Simulation summary

Ag2 Ba4 Sr1 (P2₁/m, monoclinic) / r²SCAN / plasma frequency 1.54 eV / rms Fermi velocity 2.21 ×10⁵ m/s / resistivity times mean free path 49.9 ×10⁻¹⁶ Ω m² / lowest plasma frequency 1.18 eV / highest plasma frequency 1.86 eV / resistivity times mean free path along best axis 33.8 ×10⁻¹⁶ Ω m²
As3 Cr1 (Im3̄, cubic) / r²SCAN / plasma frequency 1.24 eV / rms Fermi velocity 3.14 ×10⁵ m/s / resistivity times mean free path 123 ×10⁻¹⁶ Ω m² / spin polarisation of current -52 %
Ir3 La6 Rh1 (P2₁/m, monoclinic) / r²SCAN / plasma frequency 1.78 eV / rms Fermi velocity 2.62 ×10⁵ m/s / resistivity times mean free path 43.4 ×10⁻¹⁶ Ω m² / lowest plasma frequency 1.64 eV / highest plasma frequency 1.92 eV / resistivity times mean free path along best axis 38.5 ×10⁻¹⁶ Ω m²
Zr2Ag (Cmcm) / r²SCAN / plasma frequency 3.48 eV / rms Fermi velocity 3.03 ×10⁵ m/s / resistivity times mean free path 13.9 ×10⁻¹⁶ Ω m² / lowest plasma frequency 3.25 eV / highest plasma frequency 3.70 eV / resistivity times mean free path along best axis 12.3 ×10⁻¹⁶ Ω m²
Ir1 Ti1 Zr1 (Pnma, orthorhombic) / r²SCAN / plasma frequency 2.84 eV / rms Fermi velocity 2.77 ×10⁵ m/s / resistivity times mean free path 20.7 ×10⁻¹⁶ Ω m² / lowest plasma frequency 2.74 eV / highest plasma frequency 2.96 eV / resistivity times mean free path along best axis 19.3 ×10⁻¹⁶ Ω m²
Au3GaSi (Cmcm) / r²SCAN / plasma frequency 4.08 eV / rms Fermi velocity 6.44 ×10⁵ m/s / resistivity times mean free path 21.2 ×10⁻¹⁶ Ω m² / lowest plasma frequency 3.11 eV / highest plasma frequency 5.31 eV / resistivity times mean free path along best axis 14.4 ×10⁻¹⁶ Ω m²
Ag1 Sb4 Te7 (P3̄m1, trigonal) / r2SCAN+rVV10 / plasma frequency 2.02 eV / rms Fermi velocity 3.66 ×10⁵ m/s / resistivity times mean free path 47.8 ×10⁻¹⁶ Ω m² / lowest plasma frequency 1.39 eV / highest plasma frequency 2.27 eV / resistivity times mean free path along best axis 39.4 ×10⁻¹⁶ Ω m²
Pd1 Pt1 Si2 Sr1 (I4̄m2, tetragonal) / r²SCAN / plasma frequency 5.33 eV / rms Fermi velocity 6.35 ×10⁵ m/s / resistivity times mean free path 11.5 ×10⁻¹⁶ Ω m² / lowest plasma frequency 5.23 eV / highest plasma frequency 5.38 eV / resistivity times mean free path along best axis 10.5 ×10⁻¹⁶ Ω m²
SrPd9Ga3 (C2/m) / r²SCAN / plasma frequency 3.91 eV / rms Fermi velocity 4.92 ×10⁵ m/s / resistivity times mean free path 16.8 ×10⁻¹⁶ Ω m² / lowest plasma frequency 3.71 eV / highest plasma frequency 4.13 eV / resistivity times mean free path along best axis 15.4 ×10⁻¹⁶ Ω m²
Hf1 Ni1 S3 Sr1 (P2₁/m, monoclinic) / r²SCAN / plasma frequency 1.04 eV / rms Fermi velocity 2.44 ×10⁵ m/s / resistivity times mean free path 126 ×10⁻¹⁶ Ω m² / lowest plasma frequency 0.61 eV / highest plasma frequency 1.37 eV / resistivity times mean free path along best axis 75.0 ×10⁻¹⁶ Ω m²
Ba1 In1 Sb1 (Pnma, orthorhombic) / r2SCAN+rVV10 / plasma frequency 0.90 eV / rms Fermi velocity 3.87 ×10⁵ m/s / resistivity times mean free path 259 ×10⁻¹⁶ Ω m² / lowest plasma frequency 0.63 eV / highest plasma frequency 1.18 eV / resistivity times mean free path along best axis 161 ×10⁻¹⁶ Ω m²
Al5 Pt2 Y1 (Immm, orthorhombic) / r²SCAN / plasma frequency 5.12 eV / rms Fermi velocity 8.31 ×10⁵ m/s / resistivity times mean free path 16.2 ×10⁻¹⁶ Ω m² / lowest plasma frequency 4.93 eV / highest plasma frequency 5.26 eV / resistivity times mean free path along best axis 15.4 ×10⁻¹⁶ Ω m²
Ag5 Zn6 (Immm, orthorhombic) / r²SCAN / plasma frequency 7.09 eV / rms Fermi velocity 10.8 ×10⁵ m/s / resistivity times mean free path 11.2 ×10⁻¹⁶ Ω m² / lowest plasma frequency 6.32 eV / highest plasma frequency 7.49 eV / resistivity times mean free path along best axis 10.4 ×10⁻¹⁶ Ω m²
La2 Mg1 Y1 (I4/mmm, tetragonal) / r²SCAN / plasma frequency 1.88 eV / rms Fermi velocity 2.29 ×10⁵ m/s / resistivity times mean free path 34.2 ×10⁻¹⁶ Ω m² / lowest plasma frequency 1.72 eV / highest plasma frequency 1.95 eV / resistivity times mean free path along best axis 31.7 ×10⁻¹⁶ Ω m²
Ba1 Ga3 Pt1 (Cmcm, orthorhombic) / r²SCAN / plasma frequency 3.78 eV / rms Fermi velocity 5.85 ×10⁵ m/s / resistivity times mean free path 21.7 ×10⁻¹⁶ Ω m² / lowest plasma frequency 3.27 eV / highest plasma frequency 4.03 eV / resistivity times mean free path along best axis 18.9 ×10⁻¹⁶ Ω m²
Ag3 Au6 In1 (P2₁/m, monoclinic) / r²SCAN / plasma frequency 6.92 eV / rms Fermi velocity 10.8 ×10⁵ m/s / resistivity times mean free path 11.7 ×10⁻¹⁶ Ω m² / lowest plasma frequency 6.55 eV / highest plasma frequency 7.17 eV / resistivity times mean free path along best axis 10.8 ×10⁻¹⁶ Ω m²
La3 Ni2 Rh2 Si4 (Immm, orthorhombic) / r²SCAN / plasma frequency 3.57 eV / rms Fermi velocity 3.77 ×10⁵ m/s / resistivity times mean free path 15.5 ×10⁻¹⁶ Ω m² / lowest plasma frequency 2.30 eV / highest plasma frequency 4.18 eV / resistivity times mean free path along best axis 11.6 ×10⁻¹⁶ Ω m²
Ca3 In1 O1 (Pm3̄m, cubic) / r²SCAN / plasma frequency 3.76 eV / rms Fermi velocity 4.46 ×10⁵ m/s / resistivity times mean free path 18.1 ×10⁻¹⁶ Ω m² / spin polarisation of current -23 %
Al5 La6 Zn1 (Cmmm, orthorhombic) / r²SCAN / plasma frequency 2.82 eV / rms Fermi velocity 3.98 ×10⁵ m/s / resistivity times mean free path 28.0 ×10⁻¹⁶ Ω m² / lowest plasma frequency 2.63 eV / highest plasma frequency 2.99 eV / resistivity times mean free path along best axis 27.2 ×10⁻¹⁶ Ω m²
Ag1 Al2 Zn1 (P4mm, tetragonal) / r²SCAN / plasma frequency 9.03 eV / rms Fermi velocity 11.6 ×10⁵ m/s / resistivity times mean free path 7.52 ×10⁻¹⁶ Ω m² / lowest plasma frequency 8.00 eV / highest plasma frequency 9.50 eV / resistivity times mean free path along best axis 6.86 ×10⁻¹⁶ Ω m²
As2 Cu2 Zr1 (P3̄m1, trigonal) / r²SCAN / plasma frequency 2.66 eV / rms Fermi velocity 6.19 ×10⁵ m/s / resistivity times mean free path 44.4 ×10⁻¹⁶ Ω m² / lowest plasma frequency 2.41 eV / highest plasma frequency 3.11 eV / resistivity times mean free path along best axis 33.2 ×10⁻¹⁶ Ω m²
Fe4Pt5Ga (P4/mmm) / r²SCAN / plasma frequency 4.70 eV / rms Fermi velocity 4.84 ×10⁵ m/s / resistivity times mean free path 11.8 ×10⁻¹⁶ Ω m² / lowest plasma frequency 3.07 eV / highest plasma frequency 5.33 eV / resistivity times mean free path along best axis 8.83 ×10⁻¹⁶ Ω m²
Cu1 Ga2 Mg1 Rh4 (P4/mmm, tetragonal) / r²SCAN / plasma frequency 5.12 eV / rms Fermi velocity 5.22 ×10⁵ m/s / resistivity times mean free path 10.6 ×10⁻¹⁶ Ω m² / lowest plasma frequency 4.66 eV / highest plasma frequency 5.33 eV / resistivity times mean free path along best axis 9.78 ×10⁻¹⁶ Ω m²
La3 Rh4 Sn2 (C2/m, monoclinic) / r²SCAN / plasma frequency 3.13 eV / rms Fermi velocity 4.13 ×10⁵ m/s / resistivity times mean free path 22.4 ×10⁻¹⁶ Ω m² / lowest plasma frequency 2.11 eV / highest plasma frequency 4.27 eV / resistivity times mean free path along best axis 13.2 ×10⁻¹⁶ Ω m²
Al1 La12 Ni6 (Im3̄, cubic) / r²SCAN / plasma frequency 2.11 eV / rms Fermi velocity 2.25 ×10⁵ m/s / resistivity times mean free path 26.6 ×10⁻¹⁶ Ω m²
SrPd9Al2 (I41/amd) / r²SCAN / plasma frequency 4.03 eV / rms Fermi velocity 5.19 ×10⁵ m/s / resistivity times mean free path 16.8 ×10⁻¹⁶ Ω m² / lowest plasma frequency 3.76 eV / highest plasma frequency 4.17 eV / resistivity times mean free path along best axis 16.0 ×10⁻¹⁶ Ω m²
Nb6 Ta3 Ti1 (P2₁/m, monoclinic) / r²SCAN / plasma frequency 4.15 eV / rms Fermi velocity 2.94 ×10⁵ m/s / resistivity times mean free path 9.79 ×10⁻¹⁶ Ω m² / lowest plasma frequency 3.85 eV / highest plasma frequency 4.55 eV / resistivity times mean free path along best axis 9.36 ×10⁻¹⁶ Ω m²
Al1 Au1 Ba2 Zn6 (C2/m, monoclinic) / r²SCAN / plasma frequency 3.08 eV / rms Fermi velocity 4.46 ×10⁵ m/s / resistivity times mean free path 24.7 ×10⁻¹⁶ Ω m² / lowest plasma frequency 2.50 eV / highest plasma frequency 3.42 eV / resistivity times mean free path along best axis 21.0 ×10⁻¹⁶ Ω m²
Pt4AgBi (F-43m) / r²SCAN / plasma frequency 4.58 eV / rms Fermi velocity 4.59 ×10⁵ m/s / resistivity times mean free path 11.1 ×10⁻¹⁶ Ω m²
Cu1 Zn5 (Cm, monoclinic) / r²SCAN / plasma frequency 8.27 eV / rms Fermi velocity 14.1 ×10⁵ m/s / resistivity times mean free path 10.4 ×10⁻¹⁶ Ω m² / lowest plasma frequency 8.04 eV / highest plasma frequency 8.47 eV / resistivity times mean free path along best axis 10.0 ×10⁻¹⁶ Ω m²
Ir1 Mn2 Ru1 (P4/mmm, tetragonal) / r²SCAN / plasma frequency 5.59 eV / rms Fermi velocity 4.80 ×10⁵ m/s / resistivity times mean free path 8.32 ×10⁻¹⁶ Ω m² / lowest plasma frequency 4.47 eV / highest plasma frequency 6.07 eV / resistivity times mean free path along best axis 7.16 ×10⁻¹⁶ Ω m²
Ge5 Ti1 U3 (P6₃/mcm, hexagonal) / r²SCAN / plasma frequency 1.82 eV / rms Fermi velocity 1.67 ×10⁵ m/s / resistivity times mean free path 29.6 ×10⁻¹⁶ Ω m² / lowest plasma frequency 1.51 eV / highest plasma frequency 2.31 eV / resistivity times mean free path along best axis 22.8 ×10⁻¹⁶ Ω m²